First-principles data

Formula  Functional  Remark  Result
hexagonal WSe2(0001) on top of tetragonal TlInSe2(110)  r²SCAN+rVV10  -  ideal work of separation 0.259 J/m²; smallest cross-interface atomic separation 3.54 Å; interface dipole Δ 0.117 eV
R-3m NaYS2(0001) on I-42d CuGaSe2(101)  r²SCAN+rVV10  -  ideal work of separation 0.505 J/m²; smallest cross-interface atomic separation 2.27 Å; interface dipole Δ -2.11 eV
rhombohedral MgPdF6(01-12) on top of rhombohedral Al2O3(01-12)  r²SCAN+rVV10  -  ideal work of separation 1.05 J/m²; smallest cross-interface atomic separation 1.81 Å; interface dipole Δ 1.99 eV
Pnma SrHfO3(001) on I-42d CuGaSe2(110)  r²SCAN+rVV10 with HSE06 band edges  -  valence band lineup (film measured from the substrate) -3.01 eV; conduction band lineup (film measured from the substrate) 1.37 eV
F-43m VFeSb(100) on Fm-3m MgO(100)  r²SCAN+rVV10  -  ideal work of separation 1.13 J/m²; smallest cross-interface atomic separation 1.92 Å; interface dipole Δ 0.961 eV
monolayer PtTe2 on Pb(111)  r²SCAN+rVV10 with HSE06 band edges  this method failed a lab check: a barrier's change between two contacts, against spectra  n-type SBH 0.615 eV; p-type SBH 0.0361 eV
Ag(001) on top of quartz-structured GeO2(0001)  r²SCAN+rVV10  this method failed a lab check: a work of adhesion's change between two substrates  ideal work of separation 0.440 J/m²; effective work of adhesion min(W_sep, 2γ_metal) 0.444 J/m²; contact angle (CA) 131 °
cubic NbN(100) on top of orthorhombic KNbO3(010)  r²SCAN+rVV10  -  smallest cross-interface atomic separation 1.98 Å; interface dipole Δ -1.05 eV
rhombohedral LiCoO2(0001) on top of trigonal SiO2(01-11), coincidence cell 2  r²SCAN+rVV10 with HSE06 band edges  -  valence band lineup (film measured from the substrate) 2.09 eV; conduction band lineup (film measured from the substrate) -1.53 eV
tetragonal CsN3(112) on top of hexagonal GaS(0001)  r²SCAN+rVV10 with HSE06 band edges  -  valence band lineup (film measured from the substrate) 0.415 eV; conduction band lineup (film measured from the substrate) 3.54 eV
cubic BaF2(110) on top of monoclinic BaBiO3(111)  r²SCAN+rVV10  -  ideal work of separation 0.694 J/m²; smallest cross-interface atomic separation 2.54 Å; interface dipole Δ -1.89 eV
I4/mmm Ca2ZnN2(001) on Pm-3m Ca3BiN(100)  r²SCAN+rVV10  -  ideal work of separation 0.992 J/m²; smallest cross-interface atomic separation 2.31 Å; interface dipole Δ -0.905 eV